Computed values

r2SCAN+rVV10 predicts that tetragonal MgInGaTe₄ in No. 82 (metal: Mg) has a reduction limit against Mg of 0.88 V, a capacity for Mg of the first step of reduction of 37 mAh/g, an oxidation limit against Mg of 1.03 V and a capacity for Mg of the first step of oxidation of 37 mAh/g.